Computed values

Compound & Space group & System & Functional & Result \\
\hline
Re2V & I4/mmm, no. 139 & - & optB88-vdW & density of states within about 0.2 eV of the Fermi level 0.761 states/eV per atom; mean Fermi velocity 5.761 10⁵ m/s \\
GaHf2Ti & P4/mmm, no. 123 & lattice parameters set to TiNb2Ga values & vdW-DF-cx & density of states within about 0.2 eV of the Fermi level 1.056 states/eV per atom \\
AgCu & P-6m2, no. 187 & lattice parameters set to PtAg values & TPSS & density of states within about 0.2 eV of the Fermi level 0.317 states/eV per atom; mean Fermi velocity 11.50 10⁵ m/s \\
LiAuNb & Cmme, no. 67 & - & rMS-RPBEl & density of states within about 0.2 eV of the Fermi level 0.468 states/eV per atom \\